We ran PBE on In2GeSiO7 [Cm] and found that its mean atomic volume is 13.0 Å3/atom.

We ran PBE on the hafnium zirconium selenide HfZr2Se6 [Immm] and found that its mean atomic volume is 23.6 Å3/atom.

We ran rSCAN on the yttrium indium aluminum nitride YInAlN3 [Imm2] and found that its mean atomic volume is 11.9 Å3/atom.

We ran LDA on CoFe [Cmmm] (+2.25% uniaxial strain along [001], other dimensions held) and found that its DOS near E_F (about ±0.2 eV) is 0.967 states/eV per atom, its average electron speed at the Fermi level is 3.383 10⁵ m/s, its spin polarization near E_F is -64.85 %, its largest single-site spin moment (m_max) is 2.570 μ_B, its E_strained − E_unstrained is 6.676 meV/atom and its uniaxial normal stress (compression negative) is 8.758 GPa. When unstrained CoFe (ordered CsCl type, Pm-3m) is measured, the ordered moment is 3.05 μB (for Fe, approximate).